DFT results

Within r²SCAN, Al on W sites at the (211) twin boundary in C11b WSi<sub>2</sub> (substitutional at the most open W site, one solute per 0.85 nm²) (remark: not checked against measurements) is found to have an E<sub>seg</sub> relative to a substitutional site in bulk WSi<sub>2</sub> (negative if bound) of -0.66 eV.
Within r²SCAN, substitutional Ni on Si sites at the WSi<sub>2</sub>(110)/TiN(111) interface (tetragonal WSi<sub>2</sub>, Ti-terminated TiN) (solute at the most open of the Si sites, 0.71 nm² of interface per solute, matching 4:9 surface unit cells, rotated 0.2°, TiN at 1.2% and 0.4% strain) (remark: not checked against measurements; an idealized interface, with no sites tried inside the TiN) is found to have an E<sub>seg</sub> relative to a substitutional site in bulk WSi<sub>2</sub> (negative if bound) of -0.11 eV.